First-principles data

HfPtSSe3 (P3m1)
functional: HSE06+D3(BJ)
calculated smallest direct gap: 1.435 eV

Sc3In2GaN6 (Amm2)
functional: HSE06 hybrid DFT
calculated smallest direct gap: 2.112 eV

Ti2Si3C5 (I-4m2)
functional: HSE06 hybrid DFT
calculated smallest direct gap: 1.161 eV
orientationally averaged effective hole mass (harmonic average): 0.648 m0

Be2Cd2ZnHgS6 (Cm), +1.5% [100]/[010] shear strain
functional: GGA-PBEsol
calculated smallest direct gap: 1.281 eV

CdZnSeTe (R3m), cell parameters taken from HgZnSeTe
functional: PBE0
calculated smallest direct gap: 1.480 eV

chalcopyrite ZnGeP2, +2.25% [100]/[001] shear strain
functional: HISS+SOC
calculated smallest direct gap: 2.248 eV
observed: unstrained ZnGeP2 (chalcopyrite, I-42d): smallest direct gap 2.34 eV (298 K, at Gamma)

1T-HfS2, +3% axial strain along [1-100] at fixed cross-section
functional: DSH
calculated smallest direct gap: 2.751 eV

HgGa4P4S (R3m)
functional: AM05
calculated smallest direct gap: 1.330 eV

ordered SnS1.5Se0.5 (P-1), +0.8% equibiaxial strain in (100)
functional: HSE06+D3(BJ)
calculated smallest direct gap: 1.499 eV
strain-induced change in total energy: 1.443 meV per atom
average in-plane stress (tensile positive): 1.244 GPa

ZrMo2O8 (Pmn21), -0.8% equibiaxial strain in (001)
functional: HSE06 hybrid DFT
calculated smallest direct gap: 4.791 eV

Al2SiTe (I-42d)
functional: MS2
calculated smallest direct gap: 1.340 eV

AgNa2LaI6 (R3), cell parameters taken from KNa2LaI6
functional: WC
calculated smallest direct gap: 3.005 eV

B4PAs2Sb (R3m), +1% equibiaxial strain in (11-20)
functional: r²SCANh
calculated smallest direct gap: 2.334 eV
strain-induced change in total energy: 3.113 meV per atom
average in-plane stress (tensile positive): 3.462 GPa

chalcostibite CuSbS2, under uniaxial strain of +3.6% in the [100] direction
functional: HSE06 hybrid DFT
calculated smallest direct gap: 1.681 eV
strain-induced change in total energy: 7.118 meV per atom
stress along the uniaxial loading direction (positive for tension): 2.930 GPa
observed: unstrained CuSbS2 (Pnma): smallest direct gap 1.6 eV (300 K, optical absorption)

Ga2Al3P4As (Imm2)
functional: GW (G₀W₀@r²SCAN)
calculated smallest direct gap: 2.356 eV

KAlSbH (R3m), -1% equibiaxial strain in (0001)
functional: HSE06 hybrid DFT
calculated smallest direct gap: 2.763 eV

ordered Mg0.6Zn0.4Te (I-4m2), under uniaxial strain of +0.75% in the [001] direction
functional: HSE12s
calculated smallest direct gap: 2.663 eV

RbCsHg2As2 (P-3m1)
functional: PBE0
remark: doubtful: the k-mesh, or the interpolation on it, may be too coarse
calculated smallest direct gap: 0.451 eV

BeZn4S4Se (R3m)
functional: DD-RSH-CAM
calculated smallest direct gap: 3.600 eV

LiAlCl4 (I-4)
functional: PBE0
calculated smallest direct gap: 8.225 eV

MgCdHg2S4 (I-42m)
functional: TASK
calculated smallest direct gap: 1.904 eV

PbSb2O6-type CaSb2O6 (P-31m)
functional: GGA-PBEsol
calculated smallest direct gap: 3.106 eV

CdHgSeTe (P3m1)
functional: revM06
calculated smallest direct gap: 1.574 eV

In2Ga2SSe3 (Pm)
functional: DD-r²SCANH
calculated smallest direct gap: 1.852 eV

Zn2SeTe (P-4m2), +0.5% uniaxial strain along [001]
functional: GGA-PBEsol
calculated smallest direct gap: 0.894 eV
observed: unstrained ZnSe0.5Te0.5 (alloy, F-43m): band gap 2.12 eV

MgZn3Se2Te2 (P3m1), at 8 GPa
functional: HSE06 hybrid DFT
calculated smallest direct gap: 1.985 eV

InAl4P3As2 (R3m), 1.5 GPa
functional: DD-RSH-CAM+SOC
calculated smallest direct gap: 2.675 eV

NiO2 (P63mc), +1.5% equibiaxial strain in (0001)
functional: r²SCAN+rVV10
calculated smallest direct gap: 1.505 eV

SnGe7Si4 (P1), +1.6% biaxial strain in the (001) plane
functional: HISS+SOC
calculated smallest direct gap: 0.837 eV
strain-induced change in total energy: 7.139 meV per atom
average in-plane stress (tensile positive): 3.106 GPa

ZnAsP (Cm), cell parameters taken from HgAsP
functional: HISS
calculated smallest direct gap: 0.649 eV

ordered ZnS0.8Te0.2 (R3m), 3 GPa
functional: HSE06 hybrid DFT
calculated smallest direct gap: 1.230 eV

Ti3Si4C7 (R3m)
functional: HSE06 hybrid DFT
calculated smallest direct gap: 1.981 eV
orientationally averaged effective hole mass (harmonic average): 0.722 m0